{"formula": "GaAl7Sb8", "sg": "F-43m", "xc": "r²SCAN+rVV10", "shear modulus [GPa]": 32, "Young's modulus [GPa]": 82}